{"compound": "bare Ru(0001) surface", "system": "ordered monolayer of the carboxylic acid C3H6O2 (R-COOH → RCOO* + ½ H2, R = ethyl), 4.54 × 10¹⁴ molecules/cm², 2 per cell", "method": "optB88-vdW on rev-vdW-DF2 geometries", "remark": "not checked against measurements; noisy by about 0.05 eV", "WF of the uncoated surface [eV]": 5.32}
{"compound": "TiO₂ (anatase, 8 f.u.) with Sr on 1 of the Ti sites and 2 H in interstitial positions", "system": "energetically preferred among sampled configurations, mechanically free, P2 structure, axes a ≤ b of the anatase parent cell", "method": "DFT (LDA)", "remark": "the same calculation in r2SCAN+rVV10 missed its lab check", "soft TO mode frequency for E ∥ a [cm^-1]": 270, "soft phonon frequency for polarization along b [cm^-1]": 270, "wavenumber of the soft transverse optical phonon polarised along c [cm^-1]": 261, "soft-mode share of the a-axis lattice permittivity": 0.18, "ratio of the soft-mode dielectric strength to the ionic permittivity along b": 0.18, "fractional soft-mode contribution to ε_ion along c": 0.15}
{"compound": "gas-phase dissociation RuCpCl → RuCp + Cl", "method": "B2GP-PLYP-D3(BJ)//ωB97X-D3(BJ)", "remark": "not checked against measurements", "dissociation energy at 0 K [eV]": 5.01}
{"compound": "Rh lattice-matched in-plane to an Cu(111) substrate", "system": "2 ML coverage", "method": "r²SCAN+rVV10", "Φ [eV]": 5.34, "shortest bond from the contact layer to a substrate Cu atom [Å]": 2.63, "Bader partial charge per atom in the first layer [e]": -0.06, "size of the outermost atomic layer's Hirshfeld spin moment, per atom [μ_B]": 0.00, "d-band center of the top layer relative to the Fermi level [eV]": -2.28}
{"compound": "polar orthorhombic (Pca21) HfO2 with Sc on 6.25% of the cation sites, compensating vacancies on 1.56% of the O sites and uncompensated vacancies on 1.56% of the O sites", "system": "stress-free, one quasi-random Hf30Sc2O62 cell", "method": "r²SCAN+rVV10", "remark": "not checked against measurements", "VRH bulk modulus [GPa]": 221, "Hill-averaged shear modulus [GPa]": 111}
{"compound": "amorphous phase of In-Ga-Zn-O with 10:1:1 cation stoichiometry", "system": "14 O atoms (those within 4 Å of the defect) at an O vacancy holding one H (charge +1; as H on metal; the missing O was bonded to 3 In and 1 Zn; nearest metals In at 2.1 Å, In at 2.2 Å, Zn at 2.4 Å, In at 2.8 Å and In at 3.4 Å)", "method": "DFT (r2SCAN)", "remark": "not checked against measurements; a learned potential made the glass; without the cell's charged background, about 0.2 eV higher per unit of positive charge", "mean initial-state chemical shift in O 1s binding energy with respect to the same sites in the defect-free host [eV]": 0.08}
{"compound": "Ir(111) with adsorbed Si(CH₃)₂", "method": "r²SCAN+rVV10//rev-vdW-DF2", "remark": "the same calculation in rev-vdW-DF2 missed its lab check", "E_form (ref. CH₄(g), SiH₄(g), H₂(g)) [eV]": -1.67}
{"compound": "gold (Au)", "system": "V_Au defect, in the lowest-energy configuration along its migration path", "method": "DFT (r2SCAN)", "remark": "the same calculation in PBEsol missed its lab check", "one third of the trace of the isotropic elastic dipole tensor, Tr(P)/3 (positive if the defect expands the lattice) [eV]": -7.4}